First-principles data

α-cristobalite SiO2(101) with 4.9 single silanols per nm², reaction O-Co(C5H5)* + H2O2 → O-Co(OOH)* + CpH (co-reactant's ligand exchange; following O-H* + CoCp2 → O-Co(C5H5)* + CpH; the grafted Co is bonded to one O and one OH of the surface), 1.63 nm² cell | transition-state theory on rev-vdW-DF2//r2SCAN+rVV10 (remark: r2SCAN+rVV10 missed its lab check on barriers; a lower path may exist; a spin crossing wasn't calculated; the products lie above the transition state; the reference surface isn't in its lowest form; the reference surface relaxed to a lower form; the surface rearranged as it relaxed) | log rate (base 10, s⁻¹ per free site) with the gas at 1 Torr as the initial state, at 300 °C 1.8 | log rate (base 10, s⁻¹ per free site) with the gas at 1 Torr as the initial state, at 400 °C 1.8 | log10 k_ads→TS (k in s⁻¹) at 100 °C -3.8 | log10 k_ads→TS (k in s⁻¹) at 200 °C -0.1 | log10 k_ads→TS (k in s⁻¹) at 300 °C 2.3 | log10 k_ads→TS (k in s⁻¹) at 400 °C 4.0
alpha-Al₂O₃ in #167, Hg substituting for Al (Hg_Al), charge +2, spin 1/2, about C1 symmetry, nucleus: O with 4 Al at 1.86 to 1.98 Å, 2.53 Å from the atom with the most spin | HSE06 | ¹⁷O principal hyperfine coupling constant (smallest in magnitude) 0.53 MHz | ¹⁷O A-tensor eigenvalue of intermediate magnitude 0.55 MHz | ¹⁷O principal hyperfine coupling constant (largest in magnitude) -22.9 MHz | core-polarisation term of the isotropic ¹⁷O HFCC 6.42 MHz
bare Mo(110), band of the rock of CH3 bonded to Si (mixed with the rock of CH3 bonded to Mo and Si; the lower in wavenumber of 2 such; one mode per cell) at the reacting site after the step SiMe3(NMe2) → SiMe3* + NMe2*, 1.1 nm² cell | PBEsol (remark: not checked against measurements; the product may have lower forms) | absolute IR intensity A per cell (E-field perpendicular to the surface) 1.3 km/mol
(CH₃)₂NNH₂(ads) → CH₃N(CH₂)NH₂(ads) + H(ads) on Ru(0001) at a CO precoverage of 9.8 nm⁻², 1.02 nm² of surface per periodic cell | optB88-vdW//rev-vdW-DF2 (remark: the same calculation in rev-vdW-DF2 missed its lab check on clean surfaces' barriers; the layer rearranges into a higher form than its reference, and a lower one may exist) | reaction barrier measured from the adsorbed reactant 0.79 eV | transition-state destabilisation relative to the clean surface, both energies referenced to the gas (positive = less stable) 0.50 eV
monoclinic HfO2 in P21/c, S on O's site next to interstitial F, charge 0, spin 1/2, on the O site with 3 Hf at a mean 2.08 Å, about C1 symmetry, nucleus: O with 3 Hf at 2.06 to 2.12 Å, 2.48 Å from the atom with the most spin | HSE06 (remark: this charge is never the stable one) | p contribution to the site's PAW-sphere spin magnetisation 0.085 electrons
(2×1) dimer reconstruction of silicon (100) bearing one chemisorbed hydrogen atom on each dimer atom, reaction Si-H* + GaEt3 → Si-Et* + GaHEt2 (ligand's swap with surface hydrogen), calculated in a cell of 1.18 square nanometers | rev-vdW-DF2//r2SCAN+rVV10 (remark: not checked against measurements) | energy change on reactant adsorption (adsorbed minus separated) -0.64 eV | final-state energy with the by-product desorbed, referenced to the isolated reactants -0.25 eV | energy of reaction ΔE_r at the most favourable site studied (reactants and products both separated) -0.29 eV | ΔE_rxn from separated reactants to products still adsorbed on the surface -0.65 eV | desorption energy E_des of the gaseous product 0.40 eV
wurtzite GaN in P63mc, F on N's site next to Li on Ga's site, charge +1, spin 1/2, about Cs symmetry, nucleus: N with 4 Ga at 1.94 to 1.95 Å, 3.0 Å from the atom with the most spin | HSE06 | nitrogen-14 hyperfine interaction tensor eigenvalue closest to zero 0.73 MHz | ¹⁴N principal hyperfine coupling constant (middle by magnitude) 0.77 MHz | A(¹⁴N) principal value (largest in magnitude) 9.07 MHz | core polarisation term of the ¹⁴N isotropic HFCC -2.69 MHz
β-Si3N4(0001) with 6.0 NH2 and 6.0 NH per nm², etch step (*N)2(*NH)SiCl + HF(g) + H2O(g) → (*N)2SiClF···*NH2 + H2O(g) (HF adding across the Si-N back bond (to *NH), with H2O as the proton's relay), 1.50 nm² cell | HSE06-D3(BJ)//r2SCAN+rVV10 (remark: not checked against measurements) | energy of co-adsorption of both molecules prior to reaction (exothermic negative) -1.33 eV | energy of reaction for the most favourable site examined, with reactants and products at infinite separation 0.30 eV | E(adsorbed products) − E(separated reactants) 0.19 eV
isolated Y atom dissolved in sp²-bonded a-BN, lowest-energy site per supercell, averaged over supercells | HSE06 on r2SCAN geometries (remark: not checked against measurements; the glass is a bond-switching model; a charge between them is left out, as it didn't stay on the guest) | (+3/+1) CTL above the VBM 1.08 eV
beta-Ga2O3 in C2/m, interstitial P, charge +5 | PBEsol (partly with r2SCAN force constants) + T-matrix (remark: not checked against measurements; the defect's scattering is probably a little low; a charged defect's resonance can depend on the cell's size; rough, as a distortion around the defect is nearly unstable) | lowest resonant phonon-scattering frequency, sharp or broad, from the scattering phase shifts 0.86 THz
Si–N bond-breaking reaction between HCl and Si(NHSiH₃)₂F-NHSiH₃ (silicon nitride in the cluster approximation) under aqueous conditions, 1 M pre-complexed etchant, +3 explicit H2O, associative route | PBE0-D3(BJ)/SMD//B3LYP-D4 (remark: this method missed its lab check; ωB97M-V's Si-N barriers are far below those from measured etch rates) | largest free energy barrier at 25 °C measured from the reactants or any preceding minimum 59.1 kJ mol⁻¹ | log₁₀(k_TST/s⁻¹) per bond (25 °C, [preassociated etchant] = 1 M) 2.4
V_As near the interface of Al₂O₃ with cation-terminated In₀.₅Ga₀.₅As(001), IF 1, upper cation-terminated (001) In₀.₅Ga₀.₅As face against Al₂O₃, depth 4.9 Å in In₀.₅Ga₀.₅As, NN: 2 Ga, 2 In | r2SCAN (remark: one site in one model; one charge is only metastable; the defect moves or rebonds away from this site; the same calculation in HSE06 missed its lab check) | (-1/-3) charge transition level above the VBM of In₀.₅Ga₀.₅As 0.89 eV
In substituting for Ru in amorphous Ru₅₀Zr₅₀, average over sites | RPBE on r2SCAN geometries (remark: the same calculation in r2SCAN missed its lab check; a learned potential made the glass; some hops differ from the host atom's; sites were chosen for an easy hop of the host's atom) | vacancy-hop activation energy relative to Ru self-diffusion (migration barrier difference minus binding energy) -0.25 eV